Calculated properties

We ran r2SCAN on Sn3TiS6Se2 (space group C2, No. 5) ((100) biaxial strain, ε = +1.6%) and found that its lattice constant a is 12.56 Å, its lattice constant b is 7.512 Å, its lattice constant c is 7.509 Å, its density is 4.321 g/cm³, its mean distance to the nearest neighbour is 2.521 Å and its shortest distance from S to its first shell of neighbours is 2.400 Å. When Sc2C (space group P-3m1) (-1.5% biaxial strain in the (0001) plane) is calculated with HSE06, the density of states within about 0.2 eV of the Fermi level is 0.504 states/eV per atom, the mean Fermi velocity is 2.742 10⁵ m/s, the energy relative to the unstrained cell is 6.790 meV/atom and the mean in-plane stress, positive in tension is -4.193 GPa.